With rVV10, we obtain for C4H8N12Se6 (space group P21/c) (remark: doubtful: the gap is so narrow that the bands may be crossed or inverted) a theoretical band gap of 0.03 eV. With HSE06, we obtain for Sc2C2N4O (space group C2/c) a theoretical band gap of 4.04 eV. With HSE06, we obtain for wurtzite-stannite Ag2HgSnSe4 (uniaxial [010] strain of +1%) a theoretical band gap of 0.46 eV. With r2SCAN, we obtain for Hf5Mn4Fe (space group P4/mmm) a theoretical band gap of 0.00 eV. With SOGGA, we obtain for In2Al5GaTe4S4 (space group Cm) ((100) in-plane biaxial strain of +3.6%) a theoretical band gap of 0.23 eV. With PBEsol, we obtain for Zr2Ti2B3 (space group C2/m) a theoretical band gap of 0.00 eV. Calculations on a freestanding sheet of CdSn5O6 with WC yield a theoretical band gap of 1.58 eV. Calculations on IrPtCu2Al2 (space group Fmm2) with HSE06 yield a theoretical band gap of 0.00 eV. With HISS, we obtain for Nb3VAu2 (space group P1) a theoretical band gap of 0.00 eV. With HSE12s, we obtain for Sc2CI2 (space group P-3m1) a theoretical band gap of 0.79 eV. Calculations on ZnGaSnBi3 (space group Imm2) with HSE06 yield a theoretical band gap of 0.00 eV. Calculations on Mg2CdZn4O7 (space group R3m) with r2SCAN yield a theoretical band gap of 0.93 eV. With HSE06, we obtain for BeAg2GeTe4 (space group Ama2) (on the lattice of BeAg2SnTe4) a theoretical band gap of 0.35 eV. With PBEsol, we obtain for cubic Laves phase ZrCr2 (biaxially strained by +3% in the (111) plane, cell otherwise fixed) a theoretical band gap of 0.00 eV. Calculations on PbCd3S4 (space group Cm) with TASK yield a theoretical band gap of 2.49 eV. Calculations on Bi2Sb2SeTe5 (space group Cm) with HSE06@PBE yield a theoretical band gap of 0.59 eV.